{"compound": "Ti4CN", "space_group": "I-4m2", "method": "r2SCAN meta-GGA", "density of states within about 0.2 eV of the Fermi level [states/eV per atom]": 0.469}
{"compound": "FeCoB", "space_group": "Fmmm, no. 69", "system": "copper substitutional on iron (CuFe), site fraction 1/12", "method": "PET-OMat-S (machine-learned potential)", "substitution energy [eV]": 0.99}
{"compound": "rock-salt HfC", "space_group": "Fm-3m", "system": "(001) surface, 7.0 Å film", "experiment": "HfC (phase not stated): mean surface energy = 1.825 J/m² (1773 K, multiphase equilibrium)", "method": "DFT-LDA", "remark": "doubtful: it includes the strain energy of another functional's geometry", "surface energy [J/m2]": 2.25}
{"compound": "Ga4Al3InO12", "space_group": "R3", "method": "DFT (PBE)", "formation energy [eV/atom]": -2.16}
{"compound": "ScInAl2O6", "space_group": "R3, no. 146", "method": "SevenNet-0 (machine-learned potential)", "volume [Å³/atom]": 10.3}
{"compound": "Ga2AlAs3", "space_group": "Imm2, no. 44", "system": "(010) surface plane, film 6.0 angstroms in thickness", "method": "PBE+D3(BJ)", "remark": "doubtful: it includes the strain energy of another functional's geometry", "surface energy [J/m2]": 0.83}
{"compound": "zinc-blende indium antimonide", "system": "(110) surface plane, film 14.1 angstroms in thickness", "experiment": "ionisation energy = 4.77 eV (single crystal, (110) face, photoelectric threshold)", "method": "HSEsol", "ionization potential [eV]": 4.97}
{"compound": "ordered Si0.5Ge2.5N4", "space_group": "I-4, no. 82", "method": "DFT (PBE)", "mean electronic relative permittivity": 5.616, "long-wavelength refractive index (mean over directions)": 2.370}
{"compound": "LiInS2", "system": "(11-20) film, about 8 Å thick (on the ordered crystal's own axes)", "method": "PBE+D4", "ionization potential [eV]": 6.49}
{"compound": "Eu2Cl3F", "space_group": "Pn-3m, no. 224", "method": "DFT (PBEsol)", "volume [Å³/atom]": 24.2}
{"compound": "W3GeSi5", "space_group": "Cm, no. 8", "system": "(010) surface plane, film 9.1 angstroms in thickness", "method": "DFT (PBE)", "density of states within about 0.2 eV of the Fermi level [states/eV per atom]": 0.522}
{"compound": "Sn5Si4Ge", "space_group": "R3m", "method": "DFT (PBEsol)", "volume [Å³/atom]": 27.1}
{"compound": "AlInN2", "space_group": "R3m", "method": "PET-MAD-S 1.6+D3(BJ) (machine-learned potential)", "volume [Å³/atom]": 12.8}
{"compound": "layered hexagonal aluminum nitride", "space_group": "P63/mmc, no. 194", "system": "(11-20) surface plane, film 16.5 angstroms in thickness", "experiment": "AlN (P63mc): ionisation energy = 9.5 eV (air-exposed epitaxial film, unchanged after sputter and anneal, synchrotron ARUPS)", "method": "DFT (PBE)", "ionization potential [eV]": 4.62}
{"compound": "CdO", "space_group": "Fm-3m", "system": "(001) surface, 14.1 Å film", "method": "DFT (PBEsol)", "density of states within about 0.2 eV of the Fermi level [states/eV per atom]": 0.193}
{"compound": "In3Sb3Se2STe6", "system": "2D sheet", "method": "PBEsol+D3", "remark": "doubtful", "electron affinity [eV]": 4.85}
{"compound": "silver chromium disulfide", "space_group": "R3m, no. 160", "system": "(11-20) surface plane, film 5.3 angstroms in thickness", "method": "r2SCAN meta-GGA", "largest spin moment on one atom [μB]": 3.170}
{"compound": "beta-titanium trichloride", "system": "zirconium substitutional on titanium (ZrTi), site fraction 1/6", "method": "PET-OMat-S (machine-learned potential)", "remark": "doubtful: it includes the strain energy of another functional's geometry", "substitution energy [eV]": -0.64}
{"compound": "In3Al2P2As3", "space_group": "Cm", "method": "DFT (PBEsol)", "remark": "without LO-TO splitting", "highest zone-center phonon [cm-1]": 412}
{"compound": "scandium phosphide", "system": "film, in (001) orientation,, ~11 Å thick", "method": "DFT-LDA", "work function [eV]": 4.64}
{"compound": "PtAu", "space_group": "P-6m2, no. 187", "method": "DFT (PBE)", "mean Fermi velocity [10⁵ m/s]": 7.484}
{"compound": "ordered ZnS0.75Se0.25", "space_group": "P3m1, no. 156", "system": "(11-20) surface plane, film 9.6 angstroms in thickness", "method": "DFT (PBEsol)", "ionization potential [eV]": 5.96}
{"compound": "TaAsBr", "space_group": "R3m, no. 160", "system": "2D sheet, number of layers: 1", "method": "DFT-LDA", "remark": "doubtful: it includes the strain energy of another functional's geometry", "formation energy [eV/atom]": -0.42}
{"compound": "ordered Zn0.75Cd0.25S", "space_group": "P-43m, no. 215", "method": "Stillinger-Weber (force field)", "energy of mixing from CdS and ZnS in the F-43m structure [meV/atom]": 9.970}